First-principles data

Q: What does r²SCAN give for Sb₂InGaS₆ (R3)?
A: The density is 4.303 g/cm3, the mean nearest-neighbor separation is 2.478 angstrom, the a-axis length is 6.820 angstrom, the unit cell dimension c is 17.83 angstrom, the mean bond length at the In site for 6-fold coordination is 2.656 angstrom and the mean bond length at the Ga site for 6-fold coordination is 2.521 angstrom.